Calculated properties

When CaMgSeS [Amm2] (-3.6% uniaxial strain along [010], other dimensions held) is calculated with MACE-MPA-0 (machine-learned potential) (remark: without LO-TO splitting), the highest phonon wavenumber at q = 0 (without LO–TO splitting) is 336 1/cm.

When AuTa₄C₂S [P6̄m2] is calculated with r²SCAN, the phonon contribution to the basal-plane electrical resistivity at 300 K is 30.95 μΩ·cm, the phonon-limited electrical resistivity ρc at 300 K is 79.88 μΩ·cm, the λ is 0.480 and the electron mean free path at 300 K is 5.008 nm.

When Cu₆AuGe [P6̄m2] is calculated with HISS, the computed E_gap is 0.00 eV.

When Al₄CuCo [R3̄m] is calculated with EAM (force field), the wavenumber of the lowest-lying optical phonon at the Brillouin zone centre (negative if imaginary) is 51.41 1/cm.

When LaRu2Si2N [I4/mmm] is calculated with HSE12s, the elastic stiffness constant C33 is 278.6 GPa, the elastic stiffness constant C44 is 69.24 GPa, the Poisson's ratio (Voigt–Reuss–Hill average) is 0.335, the aggregate compressional wave velocity VP is 6.334 km/s, the transverse elastic wave velocity in the polycrystal is 3.158 km/s and the Debye temperature from elastic constants is 421.3 K.

We ran PBEsol+D3(BJ) on AuLaBaO₄ [I4mm] (remark: doubtful: it includes the strain energy of another functional's geometry) and found that its E_f is -2.00 eV atom⁻¹.

We ran HSE on V2Cr3 [I4/mmm] (+1% biaxial strain in the (110) plane, other dimensions held) and found that its electronic density of states near the Fermi level (within about 0.2 eV) is 0.543 states/eV per atom, its strain energy Es is 3.940 meV atom⁻¹ and its avg. in-plane stress (+ = tension) is 5.216 GPa.

When NbTaHfSi₆ [P2] is calculated with r²SCAN, the average of the 10 shortest interatomic distances from the Nb site is 2.724 Å.